DFT results

Crystal  Functional  Elastic constant C44 [GPa]  Poisson's ratio (Hill average)
full-Heusler InPd₂Hf  rVV10  65.29  0.383